First-principles data

RPBE+D3 predicts that a two-dimensional (2D) nanosheet of ordered SnS₀.₅Se₁.₅ (P2₁/m) (thickness of 2 layers) has an ionization energy of 5.7 eV.
HSE06@PBE predicts that the AlInO₃(101̄0) surface (P6₃/mmc) (film 8.5 angstroms in thickness) has an ionization energy of 7.0 eV.
PBE+D3 gives the ordered AlP₀.₂As₀.₈(112̄0) surface (R3m) (film 6.0 angstroms in thickness) an ionization energy of 5.3 eV.
PBEsol predicts that the (100) surface of gallium(III) phosphate (GaPO₄) (I4̄) (film 7.4 angstroms in thickness) has an ionization energy of 8.6 eV.
PBE predicts that the ScYN₂(110) surface (P4/mmm) (film 11.7 angstroms in thickness) has an ionization energy of 3.2 eV.
r2SCAN+D3(BJ) gives a sheet of ZrSnS4 (P2/m) (2 layers) an ionization energy of 6.9 eV.
PBE0@PBE predicts that a (110)-oriented slab of muriate of potash (KCl) (~11 Å thick, outermost K replaced by Na) has an ionization energy of 7.8 eV.
r2SCAN gives a sheet of 1T-HfSe2 (P-3m1) (2 layers) an ionization energy of 5.8 eV.